Computed values

amorphous In-Ga-Zn oxide (In:Ga:Zn = 2:1:2), O atom (bonded to 1 In, 1 Ga and 1 Zn; 3.32 Å from the defect) at interstitial H (charge -1; as a hydroxyl; nearest metals Ga at 2.5 Å, Ga at 2.6 Å, Zn at 2.7 Å, Zn at 2.7 Å and Zn at 3.0 Å)
functional: r2SCAN
remark: such values missed their lab check; a learned potential made the glass; it may ionize in a larger cell; metals trap two of the electrons, and in HSE06 such forms are almost never as stable as charge +1; includes a lasting rearrangement of the glass
¹⁷O QCC (C_Q): 5.88 MHz
quadrupole asymmetry parameter η: 0.26

cubic AlAs, B at an interstitial site, charge +1
functional: PBEsol
remark: from a small supercell, whose images affect the defect strongly; rough, as a distortion around the defect is nearly unstable; rough, as it relaxed to another structure than r2SCAN's; that move may be an artifact of one k-point
on-site force constant of B along the softest direction: 2.8 eV/Å²
middle eigenvalue of the on-site force-constant matrix of B: 2.8 eV/Å²
on-site force constant of B along the stiffest direction: 25.0 eV/Å²